First-principles data

HfVSe4 in C2/m, sheet, 1 layer; PBE+D3(BJ); magnetization M: 0.19 μB/atom
Cr2ICl2Br3, 2D slab; RPBE+U; magnetization M: 0.75 μB/atom
(111)-oriented Ag2Ru surface in Fm-3m, thickness t = 10.8 Å; PBEsol; magnetization M: 0.67 μB/atom
Ni4CoY in Cmmm; PBEsol; magnetization M: 0.46 μB/atom
nickel oxide in Fm-3m; RPBE (remark: not the ground state); magnetization M: 0.94 μB/atom
(001)-oriented rutile vanadium dioxide surface in P42/mnm, thickness t = 7.0 Å; revPBE; magnetization M: 0.20 μB/atom
VTiO4 in Cmmm; LDA; magnetization M: 0.17 μB/atom
(110)-oriented MnCo2Ti surface in Fm-3m, thickness t = 6.0 Å; LDA; magnetization M: 0.95 μB/atom
(11-20)-oriented TiKS2 surface in R-3m, thickness t = 3.7 Å; PBE; magnetization M: 0.25 μB/atom
CrTe, (10-10) film, about 10 Å thick; r2SCAN+rVV10; magnetization M: 1.99 μB/atom
Ti2TaHfO8 in Cmm2; PBEsol; magnetization M: 0.08 μB/atom
Ni2Fe3, thin (001)-oriented layer, film thickness ca. 13 Å, Miller indices {100} in the underlying tetragonal lattice, Pt substitution at the outermost Ni positions; PBEsol; magnetization M: 1.81 μB/atom
Rb2KCrF6 in Fm-3m; PBE; magnetization M: 0.30 μB/atom
(10-10)-oriented CrTiSb2 surface in P-3m1, thickness t = 7.0 Å; PW91; magnetization M: 0.74 μB/atom
(100)-oriented C38-type manganese aluminum germanide surface, thickness t = 9.6 Å; LDA; magnetization M: 0.72 μB/atom
CoTi in Pm-3m; PBE; magnetization M: 0.40 μB/atom
VAlSe2Te2 in Pm, 2D slab, 2L; vdW-DF-C09; magnetization M: 0.14 μB/atom
(110)-oriented Au4V surface in I4/m, thickness t = 4.5 Å; PBEsol; magnetization M: 0.45 μB/atom
L12 Ni3Fe; r2SCAN; magnetization M: 1.30 μB/atom; vs experiment: saturation moment per atom = 1.2 μB (Cu3Au type, 0 K, ordered state)
TaCo2Cu in P3m1; PBE; magnetization M: 0.77 μB/atom
Cu2Ni2Co in I4/mmm; PBEsol; magnetization M: 0.51 μB/atom
AuNi2Ir in Pmmm; PBE (remark: doubtful); magnetization M: 0.32 μB/atom
hcp cobalt; WC; magnetization M: 1.55 μB/atom; vs experiment: saturation moment per atom = 1.7 μB (bulk)
V2CO2 in I-4m2; LDA; magnetization M: 0.09 μB/atom
Mn3CdTe4 in P-3m1; RPBE (remark: not the ground state); magnetization M: 1.65 μB/atom
SnMnSrBaO6 in P3m1; PBE; magnetization M: 0.30 μB/atom
(001)-oriented AlCuCo2 surface in C2/c, thickness t = 8.3 Å; r2SCAN; magnetization M: 0.82 μB/atom
(110)-oriented full-Heusler Rh2MnGe surface, thickness t = 6.4 Å; PBEsol; magnetization M: 1.04 μB/atom
(100)-oriented NiPtCo surface in P4/nmm, thickness t = 3.9 Å; PBE; magnetization M: 1.00 μB/atom
(100)-oriented rutile molybdenum dioxide surface, thickness t = 6.9 Å; PBEsol; magnetization M: 0.08 μB/atom
(100)-oriented ZnCeSbO surface in P4/nmm, thickness t = 6.1 Å; PBEsol; magnetization M: 0.22 μB/atom
(100)-oriented MnYSi surface in P4/nmm, thickness t = 3.9 Å; PBEsol; magnetization M: 0.59 μB/atom